compound; space group; system; theory; remark; result
In5GaSb6; C2; (100) surface, 6.8 Å film; HSE06; -; theoretical electronic band gap 0.77 eV
NiTeO4; P-1; neutral tellurium antisite on the nickel site, 36-site supercell; PBEsol; doubtful: it relaxed to a cell whose proportions differ from the given one's by over 8%; "net spin magnetisation per cell 1.949 μ_B; largest single-site spin moment (m_max) 1.401 μ_B"
WCoRh7; Fmm2; -; MACE-MPA-0 (machine-learned potential); -; bulk modulus K 269 GPa
SrCoNi2; R-3m; (11-20) surface, 4.0 Å film; LDA; -; γ_surf 2.00 J m⁻²
ZnSn2; Fm-3m; neutral Sn vacancy, 24-atom cell; r²SCAN; doubtful; DOS within ~0.4 eV of EF 0.405 states/eV per atom
Y2ScGaN4 (010) surface; C2/m; 4.9 Å thin film; PBEsol; -; theoretical electronic band gap 0.00 eV
scheelite-type BaWO4; I41/a; Lu substituting for Ba, 1 in 4; HISS; doubtful; net spin magnetisation per cell 1 μ_B
La2AuCu4Si3; C222; gallium at the silicon position (4-fold site), 1 in every 9 substituted; HSE06; -; DOS within ~0.4 eV of EF 0.336 states/eV per atom